Calculated properties

When Mg2SeTe [P3m1] is calculated with HSE06, the softest optical mode frequency at q = 0 (negative if unstable) is 50.67 1/cm.
When CsRbH2Po2 [Amm2] is calculated with WC, the mean density of states in a window of roughly ±0.4 eV centred on E<sub>F</sub> is 0.477 states/eV per atom.
We ran HSE06 on Nb<sub>2</sub>W [#12] and found that its mean density of states in a window of roughly ±0.4 eV centred on E<sub>F</sub> is 0.785 states/eV per atom.
We ran r2SCAN on Co<sub>2</sub>FeGa [#123] (on the lattice of Co2FeAl) (remark: without LO-TO splitting) and found that its ω<sub>max</sub>(Γ) is 303 1/cm.
When BaSiN<sub>2</sub> [#122] (+0.8% biaxial strain in the (110) plane) is calculated with SOGGA11, the strain energy is 0.654 meV atom⁻¹ and the average in-plane stress (σ<sub>xx</sub> + σ<sub>yy</sub>)/2 (tensile > 0) is 1.083 GPa.
We ran r2SCAN on ScCdPt<sub>2</sub>In<sub>2</sub> [#115] and found that its calculated density is 9.847 g/cm³, its ⟨d<sub>NN</sub>⟩ is 2.761 Å, its unit-cell parameter a is 4.532 Å, its unit cell dimension c is 6.381 Å and its mean distance d<sub>avg</sub> of the 4 nearest atoms from the Sc site is 2.742 Å.
We ran r2SCAN on CrTiTaC3 [Imm2] and found that its atomic volume is 10.2 Å³ per atom.
When Ga<sub>2</sub>Al<sub>2</sub>AsSb<sub>3</sub> [#8] is calculated with PET-OMat-S (machine-learned potential), the Debye characteristic temperature from elastic data is 277.3 K.
When Sr<sub>2</sub>Ge<sub>4</sub>Sb<sub>3</sub>As [#8] is calculated with r2SCAN, the atomic volume is 27.5 Å³ per atom.
We ran PBEsol on Sr<sub>2</sub>RhGaN [#123] and found that its E<sub>form</sub> is -0.49 eV atom⁻¹.
We ran r2SCAN on NbAl2C2 [R-3m] and found that its softest optical mode frequency at q = 0 (negative if unstable) is 198.9 1/cm.
We ran PBEsol on BaBi<sub>2</sub>ZrO<sub>6</sub> [#148] (at 4.5 GPa) (remark: without LO-TO splitting) and found that its ω<sub>max</sub>(Γ) is 659 1/cm.